With PET-OMAD-S (machine-learned potential), we obtain for Rh a bulk modulus B of 275 GPa. In experiments on it, the bulk modulus is 270.4 GPa (298 K, isothermal). With PET-OMAD-S (machine-learned potential), we obtain for antiperovskite InNi3N a bulk modulus B of 194 GPa.